DFT results

With PBE, we obtain for P-site Se (Se_{P}) in Ti2NP (space group R-3m) (25% Se-doped) a cell parameter a of 3.200 angstrom, a cell parameter along the c axis of 17.08 angstrom, a doped-site bond distance d_avg, averaged over the 6 nearest neighbours of 2.597 angstrom and a lattice volume change on a per-atom basis of 1.984 %. Calculations on Li3N-type sodium nitride with r²SCAN yield a cell parameter a of 4.401 angstrom and a cell parameter along the c axis of 4.726 angstrom. With PBEsol, we obtain for Li-site Zn (Zn_{Li}) in LiH (lithium hydride) (space group R-3m) (doped at 1 in 27, biaxially strained by -2.4% in the (111) plane) a cell parameter a of 2.747 angstrom, a doped-site bond distance d_avg, averaged over the 6 nearest neighbours of 1.853 angstrom and a lattice volume change on a per-atom basis of -0.141 %. With PBEsol, we obtain for Sb substituting for Sn in SnGe (space group F-43m) (1 in 16) a cell parameter a of 6.129 angstrom, a doped-site bond distance d_avg, averaged over the 4 nearest neighbours of 2.692 angstrom and a lattice volume change on a per-atom basis of 0.955 %. Calculations on ordered Zr0.5Ti0.5Si (space group Pmc2_1) with PBEsol yield a cell parameter a of 3.701 angstrom, a lattice parameter b of 5.137 angstrom, a cell parameter along the c axis of 6.738 angstrom, a density ρ of 5.061 g/cm3, a nearest-neighbor distance averaged over all atoms of 2.530 angstrom and a smallest interatomic separation of 2.422 angstrom. With PBE, we obtain for InN (space group F-43m) a cell parameter a of 5.049 angstrom, a density ρ of 6.648 g/cm3, a nearest-neighbor distance averaged over all atoms of 2.186 angstrom and an average nearest-neighbor distance around N (CN = 4) of 2.186 angstrom. When it is measured, a = 4.98 Å (3C, 298 K) and the density is 6.97 g/cm³ (cubic, X-ray). With r²SCAN, we obtain for AuInSn2 (space group P-6m2) a cell parameter a of 4.413 angstrom and a cell parameter along the c axis of 12.33 angstrom. Calculations on Ge4SSeTe2 (space group Pm) with rev-vdW-DF2 yield a cell parameter a of 4.313 angstrom, a lattice parameter b of 4.037 angstrom, a cell parameter along the c axis of 11.63 angstrom, a density ρ of 5.462 g/cm3, a nearest-neighbor distance averaged over all atoms of 2.624 angstrom and a lattice parameter β (conventional cell) of 99.54 °. With r²SCAN, we obtain for Sn-site Bi (Bi_{Sn}) in Mg2SnSe3 (space group Immm) (substituted fraction x = 1/5) (remark: doubtful) a cell parameter a of 3.968 angstrom, a lattice parameter b of 5.792 angstrom, a cell parameter along the c axis of 12.14 angstrom and a doped-site bond distance d_avg, averaged over the 6 nearest neighbours of 2.960 angstrom. With PBE, we obtain for Ga2Te2S (space group Cc) a cell parameter a of 12.31 angstrom, a lattice parameter b of 7.729 angstrom and a cell parameter along the c axis of 7.456 angstrom. With PBE, we obtain for Se-site vanadium in MgSeO4 (magnesium selenate) (space group Cmcm) (substituted fraction x = 1/6) a cell parameter a of 5.508 angstrom, a lattice parameter b of 8.374 angstrom, a cell parameter along the c axis of 6.674 angstrom, a doped-site bond distance d_avg, averaged over the 4 nearest neighbours of 1.721 angstrom and a lattice volume change on a per-atom basis of 0.490 %. Calculations on Sr-site Ta (Ta_{Sr}) in SrGa2 (strontium digallide) (space group P6/mmm) (substituted fraction x = 1/8) with PBEsol yield a cell parameter a of 4.434 angstrom, a cell parameter along the c axis of 4.005 angstrom, a doped-site bond distance d_avg, averaged over the 12 nearest neighbours of 3.035 angstrom and a lattice volume change on a per-atom basis of -10.31 %. With PBEsol, we obtain for Cd-site Ag (Ag_{Cd}) in rock-salt cadmium sulphide (space group Fm-3m) (substituted fraction x = 1/16) a cell parameter a of 5.393 angstrom, a doped-site bond distance d_avg, averaged over the 6 nearest neighbours of 2.697 angstrom and a lattice volume change on a per-atom basis of -0.653 %. Calculations on Sn-site Bi (Bi_{Sn}) (site 2 of 2) in Li2Sn5 (space group P4/mbm) (10% Bi-doped) with r²SCAN yield a cell parameter a of 10.33 angstrom, a cell parameter along the c axis of 3.138 angstrom, a doped-site bond distance d_avg, averaged over the 10 nearest neighbours of 3.149 angstrom and a lattice volume change on a per-atom basis of 2.054 %. With rev-vdW-DF2, we obtain for CdNi2Br6 (space group C2/m) a cell parameter a of 16.09 angstrom, a lattice parameter b of 3.749 angstrom, a cell parameter along the c axis of 7.730 angstrom, a density ρ of 5.178 g/cm3, a nearest-neighbor distance averaged over all atoms of 2.566 angstrom and a lattice parameter β (conventional cell) of 102.7 °. With PBEsol, we obtain for PbZrO3 (space group P4mm) a cell parameter a of 4.117 angstrom, a cell parameter along the c axis of 4.254 angstrom, a density ρ of 7.977 g/cm3, a nearest-neighbor distance averaged over all atoms of 2.134 angstrom and an average nearest-neighbor distance around Zr (CN = 6) of 2.099 angstrom. Measurements on PbZrO3 (Pbam) find a density of 8.3 g/cm³. With PBE+D3(BJ), we obtain for WMoSSe3 (space group Cm) a cell parameter a of 12.68 angstrom, a lattice parameter b of 3.248 angstrom, a cell parameter along the c axis of 5.626 angstrom, a density ρ of 7.950 g/cm3, a nearest-neighbor distance averaged over all atoms of 2.468 angstrom and a lattice parameter β (conventional cell) of 98.31 °. With PBEsol, we obtain for Cu substituting for Fe (next to 8 Co) in Fe5Co4Ni (space group P4/mmm) (10% Cu) a cell parameter a of 2.811 angstrom, a cell parameter along the c axis of 13.85 angstrom, a doped-site bond distance d_avg, averaged over the 8 nearest neighbours of 2.447 angstrom and a lattice volume change on a per-atom basis of -0.303 %. Calculations on a (100) film of Ni2GeSi (about 9 Å thick) with PBEsol yield a cell parameter a of 4.520 angstrom, a lattice parameter b of 4.600 angstrom, a nearest-neighbor distance averaged over all atoms of 2.329 angstrom and a vertical distance between the top and bottom atoms of 8.058 angstrom. Calculations on Ti2CTe2 (space group I4/mmm) with r²SCAN+rVV10 yield a cell parameter a of 4.138 angstrom and a cell parameter along the c axis of 13.19 angstrom. With PBEsol, we obtain for RuNiAl3 (space group I4mm) a cell parameter a of 3.056 angstrom and a cell parameter along the c axis of 13.95 angstrom. Calculations on LiSbSe2 (space group P4/nmm) with PBE+D3(BJ) yield a cell parameter a of 3.983 angstrom, a cell parameter along the c axis of 11.60 angstrom, a density ρ of 5.173 g/cm3, a nearest-neighbor distance averaged over all atoms of 2.675 angstrom and an average spacing between adjacent layers of 11.60 angstrom. Calculations on Ge-site B (B_{Ge}) in ordered Ge0.5Si0.5O2 (space group P-42_1m) (substituted fraction x = 1/4) with LDA yield a cell parameter a of 4.291 angstrom, a cell parameter along the c axis of 5.460 angstrom, a doped-site bond distance d_avg, averaged over the 6 nearest neighbours of 1.936 angstrom and a lattice volume change on a per-atom basis of -0.700 %. With PBEsol, we obtain for Al-site Sn (Sn_{Al}) in ordered Al0.5In1.5S3 (space group R3) (substituted fraction x = 1/4) a cell parameter a of 6.480 angstrom, a cell parameter along the c axis of 17.43 angstrom, a doped-site bond distance d_avg, averaged over the 6 nearest neighbours of 2.629 angstrom and a lattice volume change on a per-atom basis of 2.444 %.